Calculated properties

bare Cu2O(111), C atom (in C2F3O2; bonded to 3 F and C) of reacted CF3COOH (split into C2F3O2 (on Cu) and H (on O)), coverage 0.81 per nm²
functional: PBEsol ΔSCF on r2SCAN+rVV10 geometries
remark: its lab check passed, but had no case like this; another termination may be more stable; the surface is metastable, as it has a lower form; includes a rearrangement of the slab; other products may be lower; less sure, as electrons probably drifted into a level that the hole pulls down
core-level C 1s binding energy (from the vacuum level of the adsorbate-free surface, calibrated to one measured line): 296.84 eV